{"compound": "LaFe3Sn2", "space_group": "#191", "system": "-0.8% biaxial strain in the (0001) plane", "method": "MACE-MPA-0 (machine-learned potential)", "energy relative to the unstrained structure [meV per atom]": 1.593, "average in-plane normal stress (+ tensile, − compressive) [GPa]": -1.703}